Calculated properties

r2SCAN meta-GGA run on Ru2LaAs2 (I4/mmm, no. 139), dilute limit of Ir doping (remark: it replaces Ru; with a chemical potential of 0.0 eV for the replaced atom) finished: heat of solution from its element = 0.11 eV
r2SCAN meta-GGA run on rutile iridium(IV) oxide, dilute Sc_Ir (remark: with a chemical potential of -0.65 eV for the replaced atom) finished: heat of solution from its element = -7.35 eV
r2SCAN meta-GGA run on TiHf2N2 (C2/m, no. 12), dilute limit of Bi doping (remark: it replaces Hf; with a chemical potential of -0.37 eV for the replaced atom) finished: heat of solution from its element = 4.80 eV
r2SCAN meta-GGA run on ThRhGa (P-62m), dilute As solute (remark: it replaces Ga; with a chemical potential of -0.87 eV for the replaced atom) finished: heat of solution from its element = -1.45 eV
r2SCAN meta-GGA run on Hf5Ge3 (P6_3/mcm, no. 193), dilute limit of Sb doping (remark: it replaces Ge; with a chemical potential of -1.13 eV for the replaced atom) finished: heat of solution from its element = -0.40 eV
r2SCAN meta-GGA run on alpha′-CoFe, dilute limit of La doping (remark: it replaces Fe; with a chemical potential of -0.43 eV for the replaced atom) finished: heat of solution from its element = 4.06 eV
r2SCAN meta-GGA run on ThCr2Si2-type Ru2BaAs2, dilute limit of Si doping (remark: it replaces As; with a chemical potential of -1.35 eV for the replaced atom) finished: heat of solution from its element = -1.02 eV
r2SCAN meta-GGA run on Hf3Ge2 (P4/mbm), dilute Ga solute (remark: it replaces Ge; with a chemical potential of -1.13 eV for the replaced atom) finished: heat of solution from its element = -0.60 eV
r2SCAN meta-GGA run on Sr3Ir4Ga4 (I-43m), dilute Si solute (remark: it replaces Ga; with a chemical potential of -1.1 eV for the replaced atom) finished: heat of solution from its element = -1.77 eV
r2SCAN meta-GGA run on Ir5CoMg2B2 (P4/mbm, no. 127), dilute limit of Si doping (remark: it replaces Co; with a chemical potential of -0.34 eV for the replaced atom) finished: heat of solution from its element = -2.68 eV
r2SCAN meta-GGA run on Ta5B6 (Cmmm), dilute Cu solute (remark: it replaces B; with a chemical potential of -0.49 eV for the replaced atom) finished: heat of solution from its element = 1.47 eV
r2SCAN meta-GGA run on CaF2-type nickel disilicide, dilute limit of Fe doping (remark: it replaces Ni; with a chemical potential of -1.05 eV for the replaced atom) finished: heat of solution from its element = -1.49 eV